DFT results

NaCa6Ni3O12 in C2; r²SCAN+U; shear modulus G: 74 GPa; Young's modulus: 187 GPa
monoclinic Fe4VSe5 in P21/m; r²SCAN+rVV10; largest atomic magnetic moment: 3.14 Bohr magnetons; saturation magnetisation μ_0M_s: 0.00 T; energy advantage of parallel spin alignment over the best alternative arrangement: -242 meV per magnetic atom
tetragonal Ti3W5Ru2 (110) in P4/mmm; DFT-r2SCAN; surface formation energy: 3.15 J/m2
rhombohedral Fe5Be19Al5B in R3m; DFT-r2SCAN; shear modulus G: 154.6 GPa; Young's modulus: 342 GPa
monoclinic FePb2Sb in C2/m; r²SCAN+rVV10 (remark: the magnetic order is undecided); largest atomic magnetic moment: 2.90 Bohr magnetons; saturation magnetisation μ_0M_s: 0.29 T; spin polarization ratio at the Fermi energy (absolute value): 17 %; energy advantage of parallel spin alignment over the best alternative arrangement: 0.0 meV per magnetic atom
triclinic ZnSn2SiO5 in P-1; r²SCAN+rVV10; density: 4.68 g/cc; decomposition energy (negative if stable): 125 meV per atom; cohesive energy per atom: 5.00 eV per atom
Al2WO5 in C2; DFT-r2SCAN; calculated E_gap: 0.00 eV
YSn2S3Cl in Cm; DFT-HSE06; calculated E_gap: 2.09 eV